Calculated properties

| Compound | Symmetry | System | Theory | Nearest-neighbour In–As distance, charge state 0 [Å] | Magnitude of the In displacement from its lattice site for defect charge 0 [Å] |
|---|---|---|---|---|---|
| Al2SbAs | P-4m2 | In on Al's site, an ordered alloy | HSE06 hybrid DFT | 2.64 | 0.01 |